CaMnFeGe2 (P4/nmm, tetragonal) by r2SCAN meta-GGA -> magnetic moment per atom 0.00 Bohr magnetons per atom
Sr3Ta2O7 (I4/mmm) by r2SCAN meta-GGA -> magnetic moment per atom 0.00 Bohr magnetons per atom
Sc6Ga2N (Fm-3m) by r2SCAN meta-GGA (remark: the magnetic order is undecided) -> magnetic moment per atom 0.12 Bohr magnetons per atom
Ni9Si2Sb (P4/mmm, tetragonal) by r2SCAN meta-GGA -> magnetic moment per atom 0.00 Bohr magnetons per atom